Computed values

Within DFT (PBEsol), MgSnZn2Te4 [C2/m] is found to have a calculated band gap of 0.00 eV.